SnGeSi4 in P3m1, no. 156, -0.75% [1-100] uniaxial strain by LDA → cell volume per atom 21.8 Å³/atom